Calculations on GeO$_{9}$V$_{3}$ in Cc with r²SCAN+U yield a formation energy per atom of -2.19 eV per atom.

Calculations on AlO$_{5}$Ti$_{2}$ in Cmc2$_{1}$ with r²SCAN+U yield a formation energy per atom of -3.26 eV per atom.

Calculations on Rb2PtTe2 in Immm with r²SCANh yield a formation energy per atom of -1.01 eV per atom.

Calculations on C$_{2}$HfNb$_{2}$ in C2/c with r²SCAN yield a formation energy per atom of -0.70 eV per atom.

Calculations on F$_{5}$LiSn in C2/c with r²SCAN yield a formation energy per atom of -2.82 eV per atom.

Calculations on BiSbTe$_{3}$ in R3m with r²SCAN+rVV10 yield a formation energy per atom of -0.20 eV per atom.

Calculations on C$_{4}$HfTa$_{3}$ in Pm-3m with r²SCAN yield a formation energy per atom of -0.80 eV per atom.

With r²SCAN+U, we obtain for Mn3OF5 in C2/m a formation energy per atom of -2.75 eV per atom.

Calculations on Fe$_{5}$Si$_{3}$Zr in P6$_{3}$/m (no spin) with r²SCAN yield a formation energy per atom of -0.14 eV per atom.

Calculations on Mg$_{2}$STe in I-42d with r²SCAN+rVV10 yield a formation energy per atom of -1.31 eV per atom.

Calculations on Pb6S5 in C2/m with rev-vdW-DF2 yield a formation energy per atom of -0.46 eV per atom.

With r²SCAN, we obtain for N$_{4}$Th$_{3}$ in R-3m a formation energy per atom of -1.84 eV per atom. In the lab, it shows a formation enthalpy of -309 kcal/mol (298 K).

With r²SCAN, we obtain for TiPt6Al in Fm-3m a formation energy per atom of -0.83 eV per atom.

With r²SCAN+U, we obtain for beta-Fe$_{2}$O$_{3}$ a formation energy per atom of -1.66 eV per atom. When Fe2O3 (hematite, R-3c) is measured, the formation enthalpy is -196.5 kcal/mol (298 K).

Calculations on MoGa4 in Im-3m with r²SCAN yield a formation energy per atom of -0.17 eV per atom.

With r²SCAN+rVV10, we obtain for AlGa$_{2}$Te$_{3}$ in C2/m a formation energy per atom of -0.43 eV per atom.

With r²SCAN, we obtain for Al$_{3}$Ge$_{3}$Y in P6$_{3}$/mmc a formation energy per atom of -0.32 eV per atom.

With r²SCAN, we obtain for Mg2GeO4 in P-3m1 a formation energy per atom of -2.50 eV per atom.

Calculations on chalcopyrite As$_{2}$CdSi with r²SCAN yield a formation energy per atom of -0.20 eV per atom. When it is measured, the formation enthalpy is -74.5 kJ/mol.

Calculations on chervetite (O$_{7}$Pb$_{2}$V$_{2}$) with r²SCAN+U+rVV10 yield a formation energy per atom of -2.08 eV per atom. When O7Pb2V2 (P21/c) is measured, the formation enthalpy is -2133 kJ/mol (298 K).

Calculations on NdSb3Te6 in P21/m with r²SCAN+rVV10 yield a formation energy per atom of -0.51 eV per atom.

Calculations on FeGe$_{2}$Mn in P2$_{1}$ with r²SCAN yield a formation energy per atom of 0.02 eV per atom.

Calculations on P2-type CoNaO$_{2}$ with r²SCANh yield a formation energy per atom of -1.62 eV per atom.

Calculations on Sb$_{2}$SiTe$_{4}$ in R-3m with r²SCAN+D4 yield a formation energy per atom of -0.01 eV per atom.